Li4Mg4Sn3 (P-3m1)
functional: DFT (r2SCAN)
E_form: -0.33 eV per atom

LuNiAs (P6_3/mmc), no spin
functional: DFT (r2SCAN)
crystal density: 9.96 g/cm3
cohesive energy Ec: 5.03 eV per atom
density of states at the Fermi energy: 0.38 per eV per atom

BaLa2CrTe5 (I4/mcm)
functional: DFT-PBE
largest atom-resolved magnetic moment: 3.30 Bohr magnetons
Js: 0.00 T
Fermi-level spin polarization magnitude: 0.0 %
magnetic energy difference ΔE = E_other − EFM (lowest-energy other order): 0.0 meV per magnetic atom

Li6AcSb3 (R-3m), start: r²SCAN
functional: G₀W₀@r2SCAN
minimum direct band gap Eg (G0W0 on r2SCAN): 1.55 eV
r2SCAN-based G0W0 direct–fundamental gap difference: 0.57 eV